First-principles data

LAK with a full core hole on r2SCAN geometries gives an O atom (neighbours Zn at 1.97 Å (which has 4 O), Zn at 1.97 Å (4 O), Zn at 2.05 Å (4 O), In at 2.20 Å (6 O)) in amorphous InGaZnO₄ quenched at 270 K/ps (defect-free, melt-quenched sample 4, broadened by 1 eV, energy scale aligned to the experimental peak of ZnO) (remark: such values missed their lab check; a learned potential made the glass) an onset of the O K-edge absorption (where the cross-section reaches 0.25 Mb) of 531.89 eV, a centroid of the O K-edge absorption (over 528 to 548 eV) of 538.45 eV, a peak energy of the O K-edge absorption (1st of 3 peaks) of 534.5 eV, a peak energy of the O K-edge absorption (2nd of 3 peaks) of 537.0 eV and a peak energy of the O K-edge absorption (3rd of 3 peaks) of 546.4 eV.